## a-SiO2 with an OH site density of 4.1 sites/nm², tetrakis(tert-butoxo)hafnium adsorbed on a full inhibitor layer of (dimethylamino)trimethylsilane (bound by SiMe3(NMe2) + H* → SiC3H9* + C2H7N; 2.8 per nm²), less one molecule per cell,, lateral cell area: 1.45 nm²
transition-state theory on r2SCAN+rVV10 results
remark: not checked against measurements; one patch of a glass that a learned potential made; the slab has a lower form; with estimated vibrations
Arrhenius desorption activation energy of the intact molecule at 250 °C: 0.84 eV
log10(A_des / s⁻¹) for molecular desorption at 250 °C: 20.8
150 °C rate constant for desorption as the intact molecule, as log10(k/s⁻¹): 10.8
250 °C rate constant for desorption as the intact molecule, as log10(k/s⁻¹): 12.7

## β-Ga2O3, lithium replacing gallium, Ga sublattice position coordinated by 4 O atoms, mean separation 1.84 Å, total spin magnetization 3 μB (charge state +1), 2 μB (charge state 0), metastable state of the 0 defect
r2SCAN results
remark: the spin is unsure
ΔQ (+1/0): 1.95 amu^½ Å
ΔR_max between charge states +1 and 0: 0.13 Å